Computed values

compound & space group & functional & effective mass of electrons [m_e] \\
\hline
Mg2GeO4 & Fd-3m, cubic & r2SCAN meta-GGA & 0.34 \\
matlockite-type BaFI & P4/nmm & DFT-LDA & 0.44 \\